First-principles data

low-density amorphous structure of InGaZnO₄ at 4.75 grams per cubic centimetre, 24 Zn atoms, quenched structure 8, no defects | LAK on r2SCAN geometries (remark: such values missed their lab check; a learned potential made the glass) | mean size of the quadrupole coupling C_Q of ⁶⁷Zn (over all): 32.6 MHz | mean size of the quadrupole coupling C_Q of ⁶⁷Zn (over the 5 bonded to 3 O): 50.5 MHz | mean size of the quadrupole coupling C_Q of ⁶⁷Zn (over the 17 bonded to 4 O): 27.9 MHz